DFT results

When Hf-site Ta (site 4 of 4) in ordered Hf0.8Zr0.2S0.4Se1.6 (space group P3m1, trigonal) (substituted fraction x = 1/12) is calculated with r2SCAN+rVV10 (remark: doubtful: the moment doesn't fit the electron count, so bands are partly filled on this k-mesh), the computed electronic gap between occupied and empty levels is 0.000 eV.

We ran r2SCAN meta-GGA on Pt-site Pd in Ca3Pt2In3 (space group P31m, trigonal) (substituted fraction x = 1/6) and found that its DOS within ~0.4 eV of EF is 0.514 states/eV per atom.

We ran r2SCAN meta-GGA on the neutral Cu vacancy (next to 8 Cu and 6 Zn) in Cu4Zn3 (space group I4/mmm, tetragonal) (calculated in a cell of 35 atoms) and found that its DOS within ~0.4 eV of EF is 0.271 states/eV per atom.

We ran r2SCAN meta-GGA on ZnGePAs (space group Cc, monoclinic) and found that its lattice parameter a is 7.870 Å, its unit-cell parameter b is 7.863 Å and its unit-cell edge length c is 6.719 Å.

When the RhPd8 (110) surface (space group I4/mmm, tetragonal) (film 5.8 angstroms in thickness) is calculated with r2SCAN meta-GGA, the workfunction is 5.08 eV.

When In3GaSe3S (space group Pm) is calculated with SevenNet-l3i5+D3(BJ) (machine-learned potential), the cell volume per atom is 27.7 Å^3/atom.

We ran r2SCAN meta-GGA on Zn-site In in La2Rh3ZnP4 (space group P-4m2, tetragonal) (substituted fraction x = 1/4) and found that its DOS within ~0.4 eV of EF is 0.342 states/eV per atom.

When the Pt6Zn8Al (0001) surface (space group R-3, rhombohedral) (film 10.3 angstroms in thickness) is calculated with HSE06 hybrid DFT, the computed Eg is 0.00 eV.

When ordered In0.25Al0.125Ga0.625Sb0.25As0.75 (space group Fmm2, orthorhombic) is calculated with r2SCAN meta-GGA, the cell volume per atom is 25.7 Å^3/atom.

We ran HSE06 hybrid DFT on LaCePt8In2 (space group P-4m2, tetragonal) and found that its computed Eg is 0.00 eV.

When the Al3AsSb2 (100) surface (space group I-4m2, tetragonal) (film 10.6 angstroms in thickness) is calculated with HSE06 hybrid DFT, the computed smallest valence-to-conduction band gap at the same k-point is 1.553 eV.

When TaNb7N12 (space group Pm) is calculated with HISS (remark: doubtful: it includes the strain energy of another functional's geometry), the mixing enthalpy with respect to Pnma Ta2N3 and Pnma Nb2N3 is 1.673 meV per atom.

When the NdRu2Ge2 (100) surface (space group I4/mmm, tetragonal) (film 8.4 angstroms in thickness) is calculated with TASK, the DOS within ~0.2 eV of EF is 0.734 states/eV per atom.

When Mo-site Ti in Chevrel-phase Mo3Te4 (substituted fraction x = 1/12) is calculated with HSE06 hybrid DFT, the computed electronic gap between occupied and empty levels is 0.000 eV.

When Ti5Ge3N (space group P63/mcm, hexagonal) is calculated with vdW-DF3-opt1, the DOS within ~0.4 eV of EF is 0.585 states/eV per atom.

We ran TM on Y8SnSb3Te4 (space group R-3m) (remark: doubtful: it includes the strain energy of another functional's geometry) and found that its formation energy from the elements is -1.32 eV atom⁻¹.

We ran r2SCAN meta-GGA on LaYNi2Ge4 (space group C2, monoclinic) and found that its lattice parameter a is 4.221 Å, its unit-cell parameter b is 16.76 Å and its unit-cell edge length c is 4.173 Å.

When Te-site Bi in Ga2S2Te (space group I41md, tetragonal) (substituted fraction x = 1/8) is calculated with r2SCAN meta-GGA, the substitution energy is 1.24 eV.

When SbAsS3 (space group Pnma, orthorhombic) is calculated with HSE06+D3(BJ), the computed max. energy gap near EF is 1.911 eV and the computed electronic gap between occupied and empty levels is 1.911 eV. When SbAsS3 (amorphous) is measured, the optical gap is 1.93 eV (film, 298 K, indirect allowed Tauc fit, as-prepared, optical transmission).

When Ag2ZnSnS2Te2 (space group Fmm2, orthorhombic) is calculated with r2SCAN meta-GGA, the lattice parameter a is 8.091 Å, the unit-cell parameter b is 8.619 Å and the unit-cell edge length c is 12.51 Å.

When the α2-trititanium aluminide (10-11) surface (film 16.8 angstroms in thickness) is calculated with MS1, the workfunction is 3.89 eV.

We ran rev-vdW-DF2 on Ti2PtSe6 (space group P-31m, trigonal) and found that its computed Eg is 0.00 eV.

We ran TASK on a 2D sheet of germanium phosphide (space group P-3m1, trigonal) (thickness of 2 layers) and found that its IP is 5.03 eV.

We ran r2SCAN+SOC on a neutral La vacancy in LaAl2Si2 (space group P-3m1) (45-atom cell, from the pure elements) (remark: doubtful: it includes the strain energy of another functional's geometry) and found that its E_form is 3.37 eV.

When Co substituting for Fe in Sc2FeS4 (space group I41/amd) (1 in 4) is calculated with r2SCAN meta-GGA (remark: doubtful: the average over energy may be far from the value at the Fermi level itself, and can even change the other way), the DOS within ~0.4 eV of EF is 0.202 states/eV per atom and the near-EF spin polarization is -97.28 %.

When the ZrCoGe (010) surface (space group Pnma, orthorhombic) (film 3.9 angstroms in thickness) is calculated with r2SCAN meta-GGA, the workfunction is 4.35 eV.

When TiIr2In (space group I4/mmm, tetragonal) is calculated with DFT (PBEsol), the DOS within ~0.4 eV of EF is 0.319 states/eV per atom.

When Ag-site Co in AgZn2GaO4 (space group I-42m, tetragonal) (substituted fraction x = 1/4) is calculated with DFT (PBEsol), the substitution energy is 0.27 eV.

We ran DFT-LDA on the neutral Fe vacancy in Zr2FeSi2 (space group C2/m, monoclinic) (30-site supercell, all Δμ = 0 relative to the elemental phases) (remark: doubtful: it includes the strain energy of another functional's geometry) and found that its E_form is 1.86 eV.

When the La2InGe (110) surface (space group Amm2, orthorhombic) (film 9.4 angstroms in thickness) is calculated with SOGGA, the computed Eg is 0.00 eV.

When the Mg2Sc2Ir4B (101) surface (space group I4/mmm, tetragonal) (film 4.7 angstroms in thickness) is calculated with HSE12s, the computed Eg is 0.00 eV.

When Pb substituting for Si (site 1 of 2) in 4H-SiC (space group P63mc) (1 in 36) is calculated with HSE06 hybrid DFT, the computed max. energy gap near EF is 3.016 eV and the computed electronic gap between occupied and empty levels is 3.016 eV. In experiments on undoped SiC (4H, P63mc), the band gap is 3.26 eV (300 K).